Computed values

| Compound | Symmetry | Method | Result |
|---|---|---|---|
| La1 O6 Ra2 Ta1 | R$\bar{3}$ | hybrid DFT (HSE06) | calculated smallest direct band-gap energy E$_g$,dir 5.10 eV; mass density 8.66 g/cm^3; formation energy ΔE$_{cp}$ relative to the most competing phases -27 meV atom⁻¹ |
| In1 Na1 Te2 | R$\bar{3}$m | hybrid DFT (HSE06) | calculated smallest direct band-gap energy E$_g$,dir 0.88 eV |